Computed values

At the r2SCAN level, fcc titanium shows a density of states within about 0.2 eV of the Fermi level of 1.516 states/eV per atom.

At the LDA level, Pd$_{3}$Pt$_{3}$La$_{2}$ (P$\bar{4}$m2, no. 115) (remark: doubtful) shows a density of states within about 0.2 eV of the Fermi level of 0.481 states/eV per atom.

According to PBEsol, Ni$_{3}$Ta (I4/mmm, no. 139) (fixed TaPd$_{3}$ cell) has a density of states within about 0.2 eV of the Fermi level of 0.487 states/eV per atom, a mean Fermi velocity of 3.667 10⁵ m/s, a largest spin moment on one atom of 0.000 μB, a Drude plasma energy (mean over directions) of 3.677 eV, a Drude plasma energy (in the basal plane) of 3.864 eV and a Drude plasma energy (along c) of 3.271 eV.

At the PBE+D3(BJ) level, MoTiS$_{2}$Te$_{2}$ (P$\bar{6}$m2, no. 187) (ε$_{biax}$ = +0.75% in the (0001) plane) shows a density of states within about 0.2 eV of the Fermi level of 0.647 states/eV per atom, a spin polarisation near the Fermi level of 33.64 %, a largest spin moment on one atom of 0.207 μB, an energy relative to the unstrained cell of 1.019 meV/atom and a mean in-plane stress, positive in tension of 1.125 GPa.

According to r2SCAN+rVV10, zinc germanium dinitride (P$\bar{6}$m2, no. 187) has a density of states within about 0.2 eV of the Fermi level of 0.347 states/eV per atom and a mean Fermi velocity of 3.361 10⁵ m/s.

According to PBE, GaCuSSe (P3m1, no. 156) has a density of states within about 0.2 eV of the Fermi level of 0.282 states/eV per atom and a mean Fermi velocity of 2.448 10⁵ m/s.

According to PBE, InGaPSb (P3m1) (+0.8% biaxial strain in the (0001) plane) has a density of states within about 0.2 eV of the Fermi level of 0.161 states/eV per atom, a mean Fermi velocity of 3.389 10⁵ m/s, an energy relative to the unstrained cell of 1.000 meV/atom and a mean in-plane stress, positive in tension of 0.738 GPa.

At the PBEsol level, L12 CuAu$_{3}$ (+2% [001] uniaxial strain) shows a density of states within about 0.2 eV of the Fermi level of 0.311 states/eV per atom, a mean Fermi velocity of 8.293 10⁵ m/s, an energy relative to the unstrained cell of 1.024 meV/atom and a uniaxial stress, positive in tension of 1.338 GPa.

At the PBE level, GeC (P-6m2) (remark: doubtful) shows a density of states within about 0.2 eV of the Fermi level of 0.392 states/eV per atom.

At the PBE level, B1 tantalum(IV) carbide shows a density of states within about 0.2 eV of the Fermi level of 0.322 states/eV per atom and a mean Fermi velocity of 9.466 10⁵ m/s.

At the PBE level, Cu$_{3}$Mg$_{3}$As$_{4}$ (P$\bar{4}$3m, no. 215) shows a density of states within about 0.2 eV of the Fermi level of 0.505 states/eV per atom.

At the optB88-vdW level, 1T-titanium(IV) selenide (P$\bar{3}$m1, no. 164) (at p = 6 GPa) shows a density of states within about 0.2 eV of the Fermi level of 0.324 states/eV per atom and a mean Fermi velocity of 4.077 10⁵ m/s.